Calculated properties

Experiment gives HfC (Fm-3m) a formation enthalpy of -230.3 kJ/mol (B1, 298 K).
Q: What does HSE06 give for rocksalt HfC in Fm-3m, #225 (remark: doubtful: it includes the strain energy of another functional's geometry)?
A: The formation energy is -1.10 eV atom⁻¹.

Task: estimate the revTPSS result for trigonal GaBP2 in P3m1, #156.
Answer: formation energy -0.11 eV atom⁻¹

Q: What does SCAN+rVV10 give for In4AlP4As in I-4m2?
A: The formation energy is -0.38 eV atom⁻¹.

Q: What does r²SCAN+rVV10 give for orthorhombic Ti4Mo3Pt in Pmmm, #47?
A: The formation energy is -0.36 eV atom⁻¹.

Q: What does PBEsol give for HfW2NbSi4 in Pm?
A: The formation energy is -0.42 eV atom⁻¹.

Q: What does optB86b-vdW give for triclinic Nb2MoO8 in P1, #1 (remark: doubtful: it includes the strain energy of another functional's geometry)?
A: The formation energy is -2.59 eV atom⁻¹.

Q: What does PBEsol give for trigonal TaZrVN3 in P3, #143?
A: The formation energy is -1.30 eV atom⁻¹.

Task: estimate the r2SCAN result for monoclinic Al4TiO8 in C2/m, #12.
Answer: formation energy -3.29 eV atom⁻¹

Q: What does BEEF-vdW give for AgSbSn in I4mm?
A: The formation energy is 0.12 eV atom⁻¹.

Task: estimate the r2SCAN result for trigonal SrMgAu2Si2 in P-3m1, #164.
Answer: formation energy -0.52 eV atom⁻¹

Task: estimate the PET-OMat-S (machine-learned potential) result for hexagonal ScNiGe in P63mc, #186.
Answer: formation energy -0.77 eV atom⁻¹

Q: What does LDA give for orthorhombic CsLaZnTe3 in Cmcm, #63 (remark: doubtful: it includes the strain energy of another functional's geometry)?
A: The formation energy is -1.09 eV atom⁻¹.

In the lab, Ta2Si (tetragonal, I4/mcm) shows a formation enthalpy of -30.7 kcal/mol, or -0.444 eV/atom.
Task: estimate the RPA@r²SCAN result for hexagonal Ta2Si in P63/mmc, #194.
Answer: formation energy -0.19 eV atom⁻¹

Q: What does PBEsol+D3(BJ) give for tetragonal Li2AgBiS4 in I-42m, #121?
A: The formation energy is -0.57 eV atom⁻¹.

Task: estimate the revTPSS result for Hf2ZnN in P63/mmc (remark: doubtful: it includes the strain energy of another functional's geometry).
Answer: formation energy -1.01 eV atom⁻¹

Task: estimate the PBEsol result for FeAuF6 in R-3.
Answer: formation energy -1.51 eV atom⁻¹

Q: What does MS1 give for monoclinic BiPTe2S in P2/m, #10 (remark: doubtful: it includes the strain energy of another functional's geometry)?
A: The formation energy is 0.06 eV atom⁻¹.

Task: estimate the r²SCAN+rVV10 result for W2TiMoTe8 in P-6m2.
Answer: formation energy -0.29 eV atom⁻¹

Task: estimate the PBEsol result for tetragonal NaLiHgSiSe4 in I-4, #82.
Answer: formation energy -0.66 eV atom⁻¹

Q: What does r²SCAN+rVV10 give for trigonal Hf3Se4Te2 in P-3m1, #164 (remark: doubtful: it includes the strain energy of another functional's geometry)?
A: The formation energy is -1.35 eV atom⁻¹.

Q: What does PET-OMAD-S (machine-learned potential) give for tetragonal Na3SbSe4 in I-42m, #121?
A: The formation energy is -0.63 eV atom⁻¹.

Task: estimate the PBEsol result for Sr2FeAuP2 in P-6m2 (remark: not the ground state).
Answer: formation energy -0.69 eV atom⁻¹

Task: estimate the RPA@r²SCAN result for orthorhombic MnNiO2 in Cmmm, #65 (remark: doubtful: it includes the strain energy of another functional's geometry).
Answer: formation energy -1.46 eV atom⁻¹

Q: What does r²SCAN+rVV10 give for trigonal Lu5YO9 in P3m1, #156?
A: The formation energy is -3.86 eV atom⁻¹.